Computed values

compound & symmetry & theory & remark & effective mass of electrons [m_e] \\
\hline
Ca3Y3P3Te2S & Cm & LDA & doubtful: the gap is so narrow that the bands may be inverted & 0.27 \\